Task: estimate the RPBE result for Nb substituting for W in RuWO5 (Pmma) (1 in 4) (remark: doubtful: it includes the strain energy of another functional's geometry).
Answer: substitution energy E_sub -1.69 eV

Q: What does revPBE give for a (001) slab of C11b tungsten disilicide (3.9 Å thick)?
A: The electronic density of states near the Fermi level (within about 0.2 eV) is 1.088 states/eV per atom.

Task: estimate the SevenNet-l3i5+D3(BJ) (machine-learned potential) result for lithium bismuthate (No. 167).
Answer: cell volume per atom 12.2 Å³/atom

Task: estimate the DFT (PBE) result for a neutral iron vacancy in rhombohedral bismuth ferrite (30-atom host supercell, chemical potentials taken from the elemental phases).
Answer: ΔEf 2.90 eV